Simulation summary

r²SCAN+D3(BJ) run on BrHIY (R3m, No. 160) finished: E_form = -1.75 eV per atom
GGA-PBEsol run on P2PtSi (P-4m2, No. 115) finished: E_form = -0.35 eV per atom
r²SCAN run on Ba2CrNbO6 (Fm-3m) (remark: not the ground state) finished: E_form = -3.05 eV per atom
rev-vdW-DF2 run on AuCuI4RbTl (C2, No. 5) finished: E_form = -0.79 eV per atom
mBEEF run on copper aluminum sulfide (P63/mmc, No. 194) finished: E_form = -0.82 eV per atom
r²SCAN+D3(BJ) run on Ba3SrNb2O9 (P-3m1) finished: E_form = -3.22 eV per atom
HSE run on AgCuHf (I4mm, No. 107) (remark: doubtful: it includes the strain energy of another functional's geometry) finished: E_form = 0.00 eV per atom
PET-OMAD-S (machine-learned potential) run on Pt3Si2 (P-3m1, No. 164) finished: E_form = -0.56 eV per atom
r²SCAN-L run on IrPS (Pmn21, No. 31) finished: E_form = -0.77 eV per atom
PBEsol+D3(BJ) run on HgMg3S3Se (R3m, No. 160) finished: E_form = -1.10 eV per atom
HSE run on AlBa2BrO3 (P4/nmm, No. 129) (remark: doubtful: it includes the strain energy of another functional's geometry) finished: E_form = -2.76 eV per atom
GGA-PBEsol run on CoWMo6 (C2/m) (remark: not the ground state) finished: E_form = 0.10 eV per atom